- Ru (space group P63/mmc, #194), freestanding NW (wire axis ∥ [0001], D = 1.22 nm), 37 atoms per unit cell: PBEsol on rescaled r²SCAN geometries (remark: functionals differ widely on its moments; another spin state competes) max. site magnetic moment 0.55 μB, algebraically smallest magnetic moment on any atom (largest moment defined as positive) -0.54 μB, summed site magnetic moments Σm_i per 37-atom cell 0.39 μB